{"formula": "ScW2C3", "sg": "P-6m2", "xc": "DFT (PBEsol)", "bulk modulus B [GPa]": 308}
{"formula": "orthorhombic HoScPd", "sg": "Pnma, no. 62", "xc": "r2SCAN meta-GGA", "bulk modulus B [GPa]": 78}
{"formula": "tetragonal MgCdIn2", "sg": "P4/mmm, no. 123", "xc": "r²SCAN+rVV10", "bulk modulus B [GPa]": 51}
{"formula": "Cs2CdTe2", "sg": "Ibam", "xc": "r²SCAN+rVV10", "bulk modulus B [GPa]": 17}
{"formula": "Sc3O4", "sg": "Fd-3m", "xc": "r2SCAN meta-GGA", "bulk modulus B [GPa]": 170}
{"formula": "orthorhombic MgHf2CoNi2Sb3", "sg": "Pnma, no. 62", "xc": "r2SCAN meta-GGA", "bulk modulus B [GPa]": 105}
{"formula": "orthorhombic HgCdAs2P2", "sg": "C222, no. 21", "xc": "r²SCAN+rVV10", "bulk modulus B [GPa]": 49}
{"formula": "rhombohedral Ti2B2C", "sg": "R-3m, no. 166", "xc": "r2SCAN meta-GGA", "bulk modulus B [GPa]": 256}
{"formula": "hexagonal Y2BeSi3", "sg": "P6/mmm, no. 191", "xc": "r2SCAN meta-GGA", "bulk modulus B [GPa]": 100}
{"formula": "monoclinic Ca2AgNi2V3O12", "sg": "P2_1/c, no. 14", "xc": "r²SCAN+U", "bulk modulus B [GPa]": 99}
{"formula": "CdGaAsS", "sg": "R3m", "xc": "r²SCAN+rVV10", "bulk modulus B [GPa]": 68}
{"formula": "orthorhombic SrGa2O4", "sg": "Pnma, no. 62", "xc": "r2SCAN meta-GGA", "bulk modulus B [GPa]": 174}
{"formula": "rhombohedral ZnGaAsS", "sg": "R3m, no. 160", "xc": "r2SCAN meta-GGA", "bulk modulus B [GPa]": 74}
{"formula": "orthorhombic MgF2", "sg": "Pnma, no. 62", "experimental value": "bulk modulus = 163 GPa (PbCl2 type)", "xc": "r²SCAN+U", "bulk modulus B [GPa]": 39}
{"formula": "monoclinic Sc10O6Se9", "sg": "C2/m, no. 12", "xc": "r²SCAN+rVV10", "bulk modulus B [GPa]": 95}
{"formula": "Mg3Ni4O8", "sg": "R-3m", "xc": "r²SCAN+U", "bulk modulus B [GPa]": 172}
{"formula": "cubic DyScRhAg", "sg": "F-43m, no. 216", "xc": "DFT (PBEsol)", "bulk modulus B [GPa]": 108}
{"formula": "Hg3As2Se6", "sg": "I-43m", "xc": "r²SCAN+rVV10", "bulk modulus B [GPa]": 27}
{"formula": "monoclinic Cs2CuNbTe4", "sg": "C2, no. 5", "xc": "r2SCAN meta-GGA", "bulk modulus B [GPa]": 14}
{"formula": "CaOs3PtSb12", "sg": "R-3", "xc": "r2SCAN meta-GGA", "bulk modulus B [GPa]": 106}
{"formula": "orthorhombic Ba8AgP5", "sg": "P222_1, no. 17", "xc": "r²SCAN+rVV10", "bulk modulus B [GPa]": 34}
{"formula": "monoclinic Tl5V3O12", "sg": "C2/c, no. 15", "xc": "r²SCAN+U", "bulk modulus B [GPa]": 65}
{"formula": "rhombohedral CuBe3AlO5", "sg": "R3m, no. 160", "xc": "r²SCAN+U", "bulk modulus B [GPa]": 208}
{"formula": "rhombohedral Sr2Bi2ZnTi3O12", "sg": "R3, no. 146", "xc": "r2SCAN meta-GGA", "bulk modulus B [GPa]": 113}
{"formula": "Mg8Cu2AgIn3", "sg": "P4/mmm", "xc": "r2SCAN meta-GGA", "bulk modulus B [GPa]": 54}
{"formula": "cubic Sb5Se8", "sg": "F-43m, no. 216", "xc": "r²SCAN+rVV10", "bulk modulus B [GPa]": 32}
{"formula": "orthorhombic RuBe2Al4", "sg": "Cmmm, no. 65", "xc": "DFT (PBEsol)", "bulk modulus B [GPa]": 130}
{"formula": "In2SeS", "sg": "R3m", "xc": "r²SCAN+rVV10", "bulk modulus B [GPa]": 30}
{"formula": "rhombohedral LuHfN2", "sg": "R-3m, no. 166", "xc": "r2SCAN meta-GGA", "bulk modulus B [GPa]": 236}
{"formula": "Ta3V3C", "sg": "Fd-3m", "xc": "DFT (PBEsol)", "bulk modulus B [GPa]": 235}
{"formula": "tetragonal Ho8Bi3O8Te", "sg": "P4/mmm, no. 123", "xc": "r2SCAN meta-GGA", "bulk modulus B [GPa]": 82}
{"formula": "monoclinic Co2Al2GeO8", "sg": "C2/m, no. 12", "xc": "r²SCAN+U", "bulk modulus B [GPa]": 198}